Computed values

formula, symmetry, system, method, remark, E_surf [J m⁻²]
Nb4WMo5, P4/mmm, "(110) surface, 6.8 Å film", DFT-PBEsol, -, 3.07
Ti2Pd2In, P4/mbm, "(100) surface, 3.7 Å film", SOGGA, doubtful: it includes the strain energy of another functional's geometry, 1.89
NaCl-type neptunium monotelluride, -, "(110) facet, 6.5 Å thick", DFT-r2SCAN, doubtful: it includes the strain energy of another functional's geometry, 0.55
AuC2Rb, P4/mmm, "(110) facet, 15.8 Å thick", DFT (LDA), doubtful: it includes the strain energy of another functional's geometry, 0.27
CdAs2, P41212, "(100) surface, 8.4 Å film", DFT (LDA), doubtful: it includes the strain energy of another functional's geometry, 0.72
indium(I) selenide, P63/mmc, "(0001) facet, 5.6 Å thick", DFT-PBEsol, -, 0.27
Ta5TiW6, Immm, "(001) facet, 6.8 Å thick", vdW-DF2, doubtful: it includes the strain energy of another functional's geometry, 2.45
wolframite-type iron(II) molybdate, -, "(001) facet, 9.8 Å thick", DFT-HSE06, doubtful: it includes the strain energy of another functional's geometry, 0.52
AlCuNiZn, P4mm, "(110) facet, 8.2 Å thick", HISS, doubtful: it includes the strain energy of another functional's geometry, 1.54
LaCo2P2, P4/nmm, "(100) surface, 6.0 Å film", DFT-PBEsol, -, 1.48
N2Ti2WZr, Amm2, "(010) facet, 10.4 Å thick", DFT (LDA), doubtful: it includes the strain energy of another functional's geometry, 2.49
BaCa2Zn2Ga2, R-3m, "(11-20) surface, 11.4 Å film", DFT-PBEsol, -, 0.85